DFT results

According to HSE06 hybrid DFT, NiPd3In2 (P-3m1, #164) has a density of states within about 0.2 eV of the Fermi level of 0.327 states/eV per atom. According to optPBE-vdW, CuPtSn8 (C222, #21) has a density of states within about 0.2 eV of the Fermi level of 0.450 states/eV per atom. At the WC level, TaCuGe (P63/mmc) (on the lattice of ZrCuGe) shows a density of states within about 0.2 eV of the Fermi level of 0.422 states/eV per atom. According to HSE06 hybrid DFT, TaGe2 (tantalum digermanide) (I4/mmm, #139) (fixed MoGe2 cell) has a density of states within about 0.2 eV of the Fermi level of 0.203 states/eV per atom and a mean Fermi velocity of 10.24 10⁵ m/s. According to WC, Hf3NbAl2 (P-3m1, #164) has a density of states within about 0.2 eV of the Fermi level of 0.889 states/eV per atom. At the HSE06 hybrid DFT level, La2InSn3Al4 (Amm2, #38) (fixed La2InGa3Al4 cell) shows a density of states within about 0.2 eV of the Fermi level of 0.375 states/eV per atom. According to DFT-LDA, NbNiCuAl (P63mc, #186) has a density of states within about 0.2 eV of the Fermi level of 0.509 states/eV per atom. At the GGA-PBEsol level, KAg2SbSe4 (I-42m, #121) (+1% biaxial (100) strain at constant perpendicular cell length) shows a density of states within about 0.2 eV of the Fermi level of 0.038 states/eV per atom, an energy relative to the unstrained cell of 1.204 meV/atom and a mean in-plane stress, positive in tension of 0.668 GPa. According to LAK, Y2CuIn (Fm-3m, #225) has a density of states within about 0.2 eV of the Fermi level of 0.607 states/eV per atom and a mean Fermi velocity of 3.369 10⁵ m/s. At the OFR2 level, ZrAl2Ga (I4/mmm, #139) shows a density of states within about 0.2 eV of the Fermi level of 0.304 states/eV per atom and a mean Fermi velocity of 6.823 10⁵ m/s. According to DFT-LDA, SnCd2SSe2 (P3m1, #156) has a density of states within about 0.2 eV of the Fermi level of 0.114 states/eV per atom. According to LDA (VWN), TaTi2N3 (R32) has a density of states within about 0.2 eV of the Fermi level of 0.761 states/eV per atom. At the BEEF-vdW level, α′-Ag3In shows a density of states within about 0.2 eV of the Fermi level of 0.324 states/eV per atom and a mean Fermi velocity of 11.77 10⁵ m/s. At the HSE06 hybrid DFT level, BaCuZnIn (R3m) shows a density of states within about 0.2 eV of the Fermi level of 0.617 states/eV per atom and a mean Fermi velocity of 4.669 10⁵ m/s. At the r2SCAN meta-GGA level, NbSiAs (P4/nmm, #129) (under biaxial strain of -2% in the (110) plane) shows a density of states within about 0.2 eV of the Fermi level of 0.180 states/eV per atom, a Drude plasma energy (mean over directions) of 2.369 eV, a resistivity times mean free path, ρλ (mean over directions) of 42.66 10⁻¹⁶ Ω m², an energy relative to the unstrained cell of 16.94 meV/atom and a mean in-plane stress, positive in tension of -8.760 GPa. According to optB88-vdW, Y2RuCoZn (Imm2, #44) has a density of states within about 0.2 eV of the Fermi level of 0.780 states/eV per atom. According to HSE06 hybrid DFT, Heusler MnCu2Sb has a density of states within about 0.2 eV of the Fermi level of 0.363 states/eV per atom, a spin polarisation near the Fermi level of -31.61 % and a largest spin moment on one atom of 4.423 μB. At the LAK level, SrPdSb (P-6m2) (+2% uniaxial strain along [1-100]) shows a density of states within about 0.2 eV of the Fermi level of 0.515 states/eV per atom, a mean Fermi velocity of 5.934 10⁵ m/s, an energy relative to the unstrained cell of 2.884 meV/atom and a uniaxial stress, positive in tension of 1.692 GPa. At the rev-vdW-DF2 level, TiZr2N (Immm, #71) shows a density of states within about 0.2 eV of the Fermi level of 0.806 states/eV per atom and a mean Fermi velocity of 2.805 10⁵ m/s. According to r2SCAN meta-GGA, LaCuAl3 (I4mm, #107) has a density of states within about 0.2 eV of the Fermi level of 0.260 states/eV per atom. At the GGA-PBEsol level, HgP2 (P63/mmc, #194) shows a density of states within about 0.2 eV of the Fermi level of 0.142 states/eV per atom. According to HSE06 hybrid DFT, AgAu2InSb2 (P-4m2, #115) has a density of states within about 0.2 eV of the Fermi level of 0.283 states/eV per atom. At the HSE06 hybrid DFT level, ZrPtPd2 (P4/mmm) (remark: doubtful: the average over energy may be far from the value at the Fermi level itself, and can even change the other way) shows a density of states within about 0.2 eV of the Fermi level of 0.176 states/eV per atom and a mean Fermi velocity of 4.368 10⁵ m/s. According to TM, Ir4CuAl3 (P4/mmm, #123) has a density of states within about 0.2 eV of the Fermi level of 0.342 states/eV per atom. According to r2SCAN+SOC, LaSn2Sb (P4/mmm, #123) has a density of states within about 0.2 eV of the Fermi level of 0.534 states/eV per atom. According to AM05, YRuZnSi2 (I-4m2, #119) has a density of states within about 0.2 eV of the Fermi level of 0.753 states/eV per atom. According to r2SCAN+rVV10, YZr2Ni2 (I4/mmm) has a density of states within about 0.2 eV of the Fermi level of 0.741 states/eV per atom. According to HSE06 hybrid DFT, AgGaSn (Fmmm, #69) has a density of states within about 0.2 eV of the Fermi level of 0.336 states/eV per atom. According to GGA-PBEsol, Ru2Ir (P63/mmc, #194) has a density of states within about 0.2 eV of the Fermi level of 0.797 states/eV per atom, a Drude plasma energy (mean over directions) of 8.197 eV, a Drude plasma energy (in the basal plane) of 8.258 eV, a Drude plasma energy (along c) of 8.074 eV, a resistivity times mean free path, ρλ (mean over directions) of 5.012 10⁻¹⁶ Ω m² and a resistivity times mean free path, ρλ (in the basal plane) of 5.077 10⁻¹⁶ Ω m². According to GGA-PBEsol, Zr7Cr (Cmmm, #65) has a density of states within about 0.2 eV of the Fermi level of 1.295 states/eV per atom, a shear modulus (Hill average) of 33.97 GPa, a Young's modulus (Hill average) of 91.64 GPa, a Poisson's ratio (Hill average) of 0.349, a longitudinal speed of sound in a polycrystal of 4.597 km/s and a transverse speed of sound in a polycrystal of 2.216 km/s. According to GAM, CrCu4In (F-43m) has a density of states within about 0.2 eV of the Fermi level of 0.444 states/eV per atom, a spin polarisation near the Fermi level of -5.59 % and a largest spin moment on one atom of 3.674 μB. According to HISS, Zr2ZnN (Cmcm, #63) has a density of states within about 0.2 eV of the Fermi level of 0.310 states/eV per atom.